Simulation summary

formula, space group, system, method, (V − V_0)/V_0 [%]
In3Ga2P4As, #160, P = 2 GPa, DFT (PBEsol), -2.677
Si2SeCTe5, #156, P = 2 GPa, rev-vdW-DF2, -4.219
ZrMo3N4, #164, P = 3 GPa, DFT (r2SCAN), -0.914
glaserite K3NaS2O8, -, P = 7.5 GPa, DFT (PBEsol), -13.48
YSc2InN4, P4mm, at 7.5 GPa, DFT (PBE), -4.020
YTaO4 (yttrium tantalate), #115, P = 5 GPa, DFT (PBEsol), -2.502
CuPt, #123, P = 4.5 GPa, DFT (PBE), -2.223
Cd5Se2Te3, #119, P = 3 GPa, DFT (PBE), -6.380
Ag2Ge2O3, #166, P = 3 GPa, DFT (PBEsol), -3.158
La2RuAlO6, #123, P = 3 GPa, DFT (PBEsol), -1.371
Mo3Sb2, #166, P = 9 GPa, DFT (r2SCAN), -5.730
NaInB2C2, P-3m1, at 6 GPa, DFT (PBEsol), -4.750
GaInAl2N4, P4/mmm, at 8 GPa, DFT (PBEsol), -3.299
TiPbCSn, #156, P = 1 GPa, DFT (PBEsol), -1.321
HfSiO4, P-421m, at 5 GPa, DFT (r2SCAN), -1.902
In2Ga6Te3Se5, #156, P = 1 GPa, r2SCAN+D3(BJ), -3.325
CdSnO2, #99, P = 2 GPa, PBE+D3(BJ), -5.548
hexagonal lanthanum oxide, -, P = 9 GPa, DFT (PBEsol), -6.582
Y2Al5BN8, #156, P = 6 GPa, DFT (PBE), -3.485
Ru2CoNiSi8, #160, P = 8 GPa, DFT (PBE), -4.332
PtCuAl4, #123, P = 4 GPa, DFT (PBE), -3.487
Ta4NbC5, I4/mmm, at 2 GPa, DFT (PBE), -0.625
InAgBr2, #160, P = 1 GPa, DFT (PBEsol), -6.385
Sn2SSe3, #164, P = 1 GPa, r2SCAN+D3(BJ), -3.260